[r²SCAN+D3(BJ)] MgSn3O4 [I4mm]: hole mass (harmonic mean over directions) = 0.931 m_e
[BLYP] V8Ru3Pd [P4/mmm]: density of states within about 0.4 eV of the Fermi level = 1.042 states/eV per atom, spin polarisation near the Fermi level = 0.79 %, largest spin moment on one atom = 0.084 μB
[SevenNet-l3i5 (machine-learned potential)] LaAu2InO4 [C2/m] (remark: without LO-TO splitting): highest zone-center phonon = 600 cm-1
[PET-OMAD-S (machine-learned potential)] Li2CdSi [F-43m] (remark: without LO-TO splitting): highest zone-center phonon = 343 cm-1
[DFT (PBEsol)] LuSF [R-3m], sheared by +3.38% between the [0001] and [11-20] axes (remark: doubtful): electron effective mass = 0.51 m_e
[PET-OMat-S (machine-learned potential)] Mg4Sb2N [I4/mmm]: lowest optical phonon at the zone centre (negative if imaginary) = 88.25 cm⁻¹
[TPSS] VRu2Ga [P42/mmc] (remark: doubtful): density of states within about 0.4 eV of the Fermi level = 0.453 states/eV per atom
[WC] Ta3Nb2Ru3 [Cmmm]: density of states within about 0.2 eV of the Fermi level = 0.722 states/eV per atom
[HSE06+D3] C2H6N10O2 [P-1] (remark: doubtful: two programs disagree under rVV10): electron effective mass = 2.75 m_e
[DFT (r2SCAN)] NaAcPb2S4 [Cccm] (remark: doubtful): hole mass (harmonic mean over directions) = 1.186 m_e
[DFT (PBEsol)] Li10SiP2Se12 [P4_2mc], +0.5% uniaxial strain parallel to [100] (remark: doubtful): hole mass (harmonic mean over directions) = 1.726 m_e
[hybrid DFT (HSE06)] ZrCoCu4 [F-43m]: magnetic moment = 0.3 μB/atom